First-principles data

[r2SCAN with HSE06 band edges] La₂O₂(SO₄) [C2/c], Ca_La center, in the growth that favours it most (remark: further charges may be stable): formation energy with Fermi level in mid gap = -0.48 eV
[RPA+ on HSE06's orbitals] Y₂O₃, N hopping between interstitial positions, bixbyite, charge state -3 (remark: In r2SCAN a form with the displaced host atom further from the guest, or the host further rearranged, lies up to 0.3 eV below the lowest compact form; this method missed its lab check): migration barrier (in all three dimensions) = 2.15 eV
[r2SCAN with HSE06 band edges] MgP2 [P43212], interstitial H: transition level above valence band (+1/-1) = 1.27 eV, transition level below conduction band (+1/-1) = 0.89 eV
[r2SCAN with HSE06 band edges] AgMgGaF₆ [P3̄1c], Hᵢ center, in the growth that favours it most: formation energy with Fermi level in mid gap = 1.74 eV
[r2SCAN+rVV10 with HSE06 band edges] Cu₂CdGeTe₂Se₂ [C2], Mg_Cu center, in the growth that favours it most: formation energy with Fermi level at valence band top (charge +1) = 0.40 eV, formation energy with Fermi level at valence band top (charge 0) = 1.17 eV
[DFT-r2SCAN] Al2.5Rh1.5C3 [R-3m], random alloy (remark: The cell didn't keep the structure that is given, since its atoms moved up to 0.9 Å from their sites, so its values are those of a distorted form; Its Rh was calculated without spin, though such an ion may have a moment. In our three tests the state with spin was the lower, so these values may be a wrong state's): formation energy = 0.24 eV/atom
[r2SCAN+rVV10] La₃ZnN(0001) slab [R3̄c], terminated by half a plane of N over La₃Zn: outer atoms move out from slab middle (N) = -0.72 Å
[DFT-HSE06] BiCu₂O₄(211) slab [I4₁/a], terminated by O over Cu, from the bulk band edges: ionization potential = 6.51 eV
[RPA+ on r2SCAN's orbitals] BeO, diffusion of the Ga_Be-V_Be complex, wurtzite, charge state -1 (remark: this method missed its lab check): migration barrier (within the (0 0 1) plane) = 1.87 eV
[r2SCAN+U+rVV10] RbNiBr₃(101̄0) slab [P6₃/mmc], terminated by RbBr over 2 Br: tensile surface stress averaged over directions = 0.0 N/m
[DFT-HSE06] Na₂Ca₃B₅O₈(SO₄)₂(OH)₂Cl [C2/c], V_Cl center: transition level above valence band (+1/-1) = 5.16 eV, transition level below conduction band (+1/-1) = 2.35 eV
[r2SCAN+rVV10] Ba₂AgAuP₂(101̄2) slab [P6̄m2], terminated by AgP over 2 Ba and, on the other side, terminated by AuP over 2 Ba: mean surface energy = 0.79 J/m², mean tensile surface stress averaged over directions = 0.2 N/m